Computed values

ordered ZnSe0.5S0.5 (P-4m2) by r2SCAN meta-GGA => electron effective mass for density of states calculations 0.17 mₑ, effective DOS Nc (T = 300 K) 1.7e+18 per cm³, energy distance from the lowest conduction band to the next 1.28 eV, effective mass of a hole (m*h) 0.66 mₑ, hole DOS effective mass 1.5 mₑ, hole effective density of states (Nv) at 300 K 4.7e+19 per cm³